Computed values

formula	space group	functional	B0 [GPa]
TaNb2MoCo8	P3m1	r2SCAN	213